{"compound": "Ge3SiO8", "space_group": "C2", "system": "+2% biaxial strain in the (001) plane, other dimensions held", "method": "r²SCAN", "calculated smallest valence-to-conduction band gap at the same k-point [eV]": 4.448}
{"compound": "Ca1 O6 Sr1 Zr2", "space_group": "Pmm2", "method": "HSE06@PBE", "calculated smallest valence-to-conduction band gap at the same k-point [eV]": 5.570}
{"compound": "O2 S1 Se1 Sr2", "space_group": "Cc", "method": "PBEsol", "calculated smallest valence-to-conduction band gap at the same k-point [eV]": 1.117}
{"compound": "O8 Pb6 Si1", "space_group": "P6₃mc", "method": "HSE06@PBE", "calculated smallest valence-to-conduction band gap at the same k-point [eV]": 3.259}
{"compound": "Ge3Si3N8", "space_group": "P-6", "system": "-3% biaxial strain in the (0001) plane", "method": "HSE06@PBE", "calculated smallest valence-to-conduction band gap at the same k-point [eV]": 5.010}
{"compound": "Al1 Bi1 O6 Sc2", "space_group": "R3", "system": "uniaxial strain ∥ [0001]: +2%", "method": "PBE0", "calculated smallest valence-to-conduction band gap at the same k-point [eV]": 4.495}
{"compound": "Al2 Bi1 La1 O6", "space_group": "P-3m1", "method": "HSE06@PBE", "calculated smallest valence-to-conduction band gap at the same k-point [eV]": 3.763}
{"compound": "Cs2LiBiI6", "space_group": "P4/mmm", "method": "r²SCAN", "calculated smallest valence-to-conduction band gap at the same k-point [eV]": 0.225}